Task: estimate the EV93 result for the (110) surface of Sc5Co4Pd (space group P4/mmm) (4.3 Å film).
Answer: density of states within about 0.2 eV of the Fermi level 1.097 states/eV per atom

Task: estimate the r²SCAN+D3(BJ) result for a sheet of InAlS3 (space group Cmc21) (1 layer).
Answer: electron affinity 4.42 eV

Task: estimate the r²SCAN+SOC result for Hf incorporated on the Ta sublattice (site 2 of 3) in Mo4 Ta3 Ti1 (space group P4/mmm, no. 123) (substituted fraction x = 1/12) (remark: doubtful: it includes the strain energy of another functional's geometry).
Answer: substitution energy 0.64 eV

Task: estimate the DD-PBE0 result for Ir incorporated on the Al sublattice in double perovskite strontium aluminum tantalate (space group Fm-3m, no. 225) (substituted fraction x = 1/4).
Answer: calculated widest gap near the Fermi level 4.692 eV and calculated gap between filled and empty levels 4.692 eV

Task: estimate the HSEsol result for Cl substituting for Te (next to 3 As and 3 Sn) in Sn2As2Te5 (space group P-3m1) (1 in 20) (remark: doubtful).
Answer: net spin moment of the cell 0.500 μB and largest spin moment on one atom 0.040 μB

Q: What does HSEsol give for LaAu3 (space group P63/mmc)?
A: The bulk modulus is 95 GPa.

Task: estimate the r²SCAN-L result for Sn incorporated on the Al sublattice in Al1 Ni1 Ta4 (space group P4/mcc, no. 124) (substituted fraction x = 1/4) (remark: doubtful: it includes the strain energy of another functional's geometry).
Answer: substitution energy 1.14 eV

Q: What does r²SCAN+SOC give for W incorporated on the Hf sublattice (18-fold site) in Hf2 Ni12 P7 (space group P-6, no. 174) (substituted fraction x = 1/4) (remark: doubtful: it includes the strain energy of another functional's geometry)?
A: The substitution energy is 3.56 eV.